formula; symmetry; system; theory; remark; result
wurtzite GaN; P63mc; interstitial Na; DD-RSH-CAM; "a lower state may be missing; this method missed its lab check"; "highest thermodynamically stable charge state 1 e; lower end of the stable charge-state range 0.00 e"
the gas-phase dissociative ionization e⁻ + GaMe(NMe3) → Ga(NMe3)⁺ + CH3 + 2 e⁻; -; -; r2SCAN-D4//ωB97X-D3(BJ); not checked against measurements; thermochemical threshold at 0 K 7.27 eV
sapphire (alumina); -; Zr hopping between interstitial positions, path: the lowest for long-range travel along one line, charge +2; HSE06; "a rival form or path lies close; not checked against measurements"; "activation volume for migration (positive when the barrier increases with pressure) 1.7 Å³; rate of change of the diffusion barrier with equibiaxial tensile strain in the (001) plane -53 meV/%; min. dE_m/dε over orientations (uniaxial stress ∥ [100], tensile ε > 0) -67 meV/%; largest (most positive) strain coefficient of the migration energy among orientations, under uniaxial tension along [100] 9 meV/%"
amorphous SiO2 with 1.4 × 10¹⁴ free OH groups/cm²; -; "etch step (*O)2SiF2 + HCl(g) → (*O)SiClF2 + *OH (HCl breaking the Si-O back bond; once the site has reacted with 1 HF), reacting Si: initial d(Si-F) = 1.58, 1.58 Å, d(Si-O) = 1.59, 1.60 Å, 1.60 Å bond broken, 1.45 nm² supercell"; r2SCAN+rVV10; "not checked against measurements; one patch of a glass that a learned potential made; one site of one small amorphous model; the surface is metastable, as it has a lower form"; "adsorption energy E_ads before reaction (negative = exothermic) -0.33 eV; energy of reaction (infinitely separated reactants to product) 0.19 eV; product energy relative to the separated reactants at the best site found -0.02 eV"
o-hafnium oxide; #29; F_O, charge 0, spin 1/2, on the O site with 3 Hf at a mean 2.10 Å, about C1 symmetry, nucleus: Hf with 7 O at 2.07 to 2.19 Å, 3.3 Å from the atom with the most spin; HSE06; "this charge is never the stable one; the electron may be partly the host's own"; "net unpaired spin inside the atomic Voronoi polyhedron 0.070 electrons; N_p↑ − N_p↓ in the atom's PAW sphere 0.001 electrons; integrated d spin density inside the atomic PAW sphere 0.058 electrons"
amorphous InGaZnO4; -; "O atom (bonded to 1 In, 1 Ga and 2 Zn; 3.22 Å from the defect) at an O vacancy (charge +2; the missing O was bonded to 2 Ga and 1 Zn; nearest metals Ga at 2.3 Å, Zn at 2.6 Å, Ga at 3.0 Å, Ga at 3.4 Å and Zn at 3.4 Å)"; r²SCAN; "not checked against measurements; a learned potential made the glass; without the cell's charged background, about 0.2 eV higher per unit of positive charge; with the core hole its sign may differ"; "initial-state ΔBE(O 1s) vs. the O mean in the defect-free film 0.76 eV; ΔE_B(O 1s, initial state) with respect to the same site in the defect-free cell -0.03 eV"
zinc-blende gallium arsenide; #216; Ti hopping between interstitial positions, path: the lowest for long-range travel, charge +1; HSE06; -; migration barrier 1.55 eV
ZB indium phosphide; -; Ge_In-V_In complex, at the energy minimum of the migration path; HSE06; the same calculation in r2SCAN missed its lab check; "lowest principal value of the elastic dipole tensor for q = -2, E_F = E_VBM (positive = expansive) -14.8 eV; second-largest principal value of the elastic dipole tensor P_ij at q = -2 with the Fermi level at the valence band edge (positive sign for expansion) -14.3 eV; highest principal component of the elastic dipole tensor, P_max (charge state -2, Fermi level at the valence band maximum, positive for expansion of the host) -12.1 eV"
isolated neutral Li–Cs atom pair; -; lowest state found, classical two-body scattering using the repulsive portion of V(R), COM collision energy; scalar-relativistic r2SCAN; not checked against measurements; "MTCS at 100 eV 2.57 Å²; MTCS at 300 eV 1.28 Å²; MTCS at 1000 eV 0.528 Å²; MTCS at 3000 eV 0.208 Å²"
LuAuSi; P-6m2; r2SCAN structure; HSE06; -; "product of bulk resistivity and electron mean free path for current along a, with constant mean free path 76.7 ×10⁻¹⁶ Ω m²; ρ₀λ product along c (constant mean free path approximation) 92.9 ×10⁻¹⁶ Ω m²; ρ×λ figure of merit (constant mean free path, from the isotropic average of the conductivity tensor) 81.4 ×10⁻¹⁶ Ω m²"
Lu-doped tetragonal (P42/nmc) ZrO2 with Lu on 12.5% of cation sites and compensating vacancies on 3.12% of O sites; -; fully relaxed, single Zr28Lu4O62 SQS; r2SCAN+rVV10; this method missed its lab check; "one third of the trace of the static dielectric tensor at fixed strain 33.7; minimum principal value of the static relative permittivity tensor at fixed strain 23.8; ε_2^S (static, ε_1^S ≤ ε_2^S ≤ ε_3^S, principal values) 38.2; largest principal low-frequency dielectric constant, clamped (fixed strain) 38.9"
reaction of RuO4 gas with 4 CH3CH2OH gas to form solid ruthenium, 4 CH3CHO(g) and 4 H2O(g); -; -; optB88-vdW//rev-vdW-DF2; this method missed its lab check, putting depositions too far uphill; "ΔE_el for the reaction -2.73 eV; free energy change of the reaction at 200 °C, 1 bar of each gas -5.41 eV; free energy change of the reaction at 300 °C, 1 bar of each gas -5.89 eV; free energy change of the reaction at 400 °C, 1 bar of each gas -6.38 eV"
monoclinic ZrO2(010) between TiN(001) electrodes with 5.5 more O per nm²; -; "added O atom (bonded to 6 Ti at 2.16 to 2.27 Å; 4.3 Å into the electrode from the electrode's outer plane) at O on N's site (4.3 Å into the electrode from the electrode's outer plane) in a stack"; r2SCAN ΔSCF; "atoms' shifts narrowly missed their lab check; one small model of the interface"; binding energy of the oxygen 1s core level from the Fermi energy, calibrated using one experimental line 531.32 eV
AgCa; #63; monocrystalline with (011) top facet, current flow along [100], zero surface specularity; r2SCAN + a Boltzmann size-effect model; "not checked against measurements; its bulk resistivity comes from a calculation that missed its lab check"; "electrical resistivity at T = 295 K for a square cross-section interconnect line with 5 nm width 38.0 uOhm cm; electrical resistivity at T = 295 K for a square cross-section interconnect line with 10 nm width 26.7 uOhm cm; electrical resistivity at T = 295 K for a square cross-section interconnect line with 20 nm width 20.8 uOhm cm"
zinc-blende GeSi; F-43m; Hf on Si's site, ordered model, neutral, 1e20 defects/cm³; PBEsol (partly with r2SCAN force constants) + T-matrix and Boltzmann transport; "the same calculation in r2SCAN missed its lab check; from a small supercell, whose images affect the defect strongly; the real, disordered material conducts heat much less well"; "average inverse relaxation time for phonon-defect scattering at 0.5 THz (force-constant change ΔK only) 0.12 ns⁻¹; average inverse relaxation time for phonon-defect scattering at 1 THz (force-constant change ΔK only) 2.6 ns⁻¹; average inverse relaxation time for phonon-defect scattering at 1.5 THz (force-constant change ΔK only) 28 ns⁻¹; average inverse relaxation time for phonon-defect scattering at 2 THz (force-constant change ΔK only) 280 ns⁻¹; average inverse relaxation time for phonon-defect scattering at 3 THz (force-constant change ΔK only) 100 ns⁻¹; average inverse relaxation time for phonon-defect scattering at 4 THz (force-constant change ΔK only) 76 ns⁻¹"
Cl-covered Si(110); -; "reaction GeH4(g) + Cl* → GeH3* + HCl(g) (exchange with a surface group; the two bonds swap partners) at a surface Si atom, 1.25 nm² cell"; RPBE//r2SCAN+rVV10; "not checked against measurements; includes a rearrangement after desorption; includes the strain of a crowded layer"; effective energy barrier including the desorption step (largest climb from any state to any later state) 4.26 eV
gaseous MoCl3(NEtMe)⁺; -; doublet, cation of: trichloro(ethylmethylamido)molybdenum; ωB97X-D3(BJ); -; largest Cl–Mo–N bond angle 112 degrees
gas-phase dissociation Rh(MeCp)(C4H6) → Rh(C4H6) + MeCp; -; ligand: butadiene; B2GP-PLYP-D3(BJ)//ωB97X-D3(BJ); not checked against measurements; BDE at 0 K 4.81 eV
amorphous indium gallium zinc oxide with an atomic ratio of In:Ga:Zn = 5:1:6; -; "O atom (bonded to 2 In and 2 Zn; 3.94 Å from the defect) at interstitial H (charge +1; as a hydroxyl; nearest metals In at 2.6 Å, In at 2.6 Å, In at 2.7 Å, In at 2.8 Å and Zn at 3.5 Å)"; r²SCAN; "such values missed their lab check; a learned potential made the glass; includes a lasting rearrangement of the glass"; "oxygen-17 quadrupolar coupling C_Q -1.28 MHz; asymmetry η_Q of the quadrupole coupling tensor 0.82"
LuIrGe; Pnma; r2SCAN structure, axes b < a < c; PBEsol + Boltzmann transport with a constant mean free path; "the same calculation in r2SCAN missed its lab check; the mean Hall coefficient's sign depends on the scattering that is assumed"; "initial slope dρ_H/dB of the ordinary Hall resistivity for B ∥ a at 295 K (negative if electron-like) 6.23 ×10⁻¹⁰ m³/C; weak-field ordinary Hall coefficient at 295 K with the magnetic field along the b axis 2.82 ×10⁻¹⁰ m³/C; low-field ordinary R_H (295 K, H ∥ c) -10.9 ×10⁻¹⁰ m³/C; orientation-averaged normal Hall coefficient at 295 K (low field, negative for n-type conduction) -0.631 ×10⁻¹⁰ m³/C"
gaseous Cu(dmap)2⁻; -; rearranged, anion of: bis(1-dimethylamino-2-propoxo)copper; ωB97M-V//ωB97X-D3(BJ); -; multiplicity of the most stable spin state 1
CO/Rh(211); -; -; r2SCAN+rVV10//rev-vdW-DF2; "the same calculation in rev-vdW-DF2 missed its lab check on binding energies; the slab's lower magnetic state isn't used"; "harmonic free energy of adsorption at 10 Pa and 200 °C -1.22 eV; harmonic free energy of adsorption at 10 Pa and 300 °C -0.99 eV; harmonic free energy of adsorption at 10 Pa and 400 °C -0.76 eV"
the gas-phase dissociative ionization e⁻ + WOCl4(PMe3) → WCl4(PMe3)⁺ + O + 2 e⁻; -; -; B2GP-PLYP-D3(BJ)//ωB97X-D3(BJ); not checked against measurements; thermochemical threshold at 0 K 13.11 eV
W(CO)2/W(110); -; -; RPBE//rev-vdW-DF2; the same calculation in rev-vdW-DF2 missed its lab check; energy of formation from W(s), CH4(g), H2O(g) and H2(g) 2.87 eV
LaAg2In; Fm-3m; r2SCAN structure; r2SCAN+SOC + Boltzmann transport with a constant mean free path; "the same calculation in r2SCAN missed its lab check; the lattice has imaginary phonons at 295 K in one or more functionals"; 295 K ordinary Hall coeff. (low field, − for electrons, + for holes) 3.31 ×10⁻¹⁰ m³/C
layered hexagonal (held flat) AlN with Ca on 4.17% of the cation sites and Hf on 4.17% of the cation sites; -; stress-free, one quasi-random Al44Ca2Hf2N48 cell; r2SCAN+rVV10; -; "N effective coordination number 4.5; mean bond length around N 1.962 Å"
amorphous indium gallium zinc oxide with an atomic ratio of In:Ga:Zn = 4:2:3; -; "O atom (bonded to 3 In; 3.09 Å from the defect) at interstitial H (charge -1; as H on metal; nearest metals In at 1.8 Å, Ga at 2.3 Å, Ga at 2.7 Å, Zn at 2.8 Å and Zn at 3.0 Å)"; r²SCAN; "not checked against measurements; a learned potential made the glass; usually not the lowest form at this charge; without the cell's charged background, about 0.2 eV higher per unit of positive charge; with the core hole its sign may differ"; "initial-state ΔBE(O 1s) vs. the O mean in the defect-free film -0.35 eV; ΔE_B(O 1s, initial state) with respect to the same site in the defect-free cell 0.02 eV"
isolated neutral B–K atom pair; -; lowest potential curve found, separated-atom asymptote set to zero; scalar-relativistic Hartree-Fock; not checked against measurements; potential energy of interaction with the atoms 2.2 Å apart 0.361 eV
fluorinated anatase TiO2(101) at 10.3 F/nm²; -; reaction Ti(acac)2* + F* + Sn(acac)2(g) → Ti(acac)3* + SnF(acac)(g) at a top Ti atom (originally bonded to 4 O and 2 F), surface unit cell of 1.16 nm²; HSE06-D3(BJ)//r2SCAN+rVV10; "not checked against measurements; a state may be metastable; crowded by its periodic images"; reaction energy of the ligand's uptake 0.49 eV
the reaction SiHN(C(CH3)(NCH3))(CH3)* → Me-amd* + SiH* on Si-terminated MnP-type RhSi(011) (axes b < a < c); -; Me-amd: N,N'-dimethylacetamidinate; r2SCAN+rVV10//rev-vdW-DF2; "the same calculation in rev-vdW-DF2 missed its lab check; the saddle has no imaginary mode on a rigid slab"; E_a from the adsorbed reactant 0.82 eV
polar orthorhombic (Pca21) ZrO2 with Mg on 3.12% of the cation sites and compensating vacancies on 1.56% of the O sites; -; (111) film at +2% biaxial strain, one quasi-random Zr31MgO63 cell, single domain, axis 1 the long one and 3 along the polarization as counted from fluorite; r2SCAN+rVV10; not checked against measurements; d33,eff of a clamped film along the film normal 1.33 pm/V
AlZr; #63; Zr_Al; LAK + defect scattering theory; not checked against measurements; Δρ_0,avg/c in the dilute limit 38.9 μΩ cm per at.%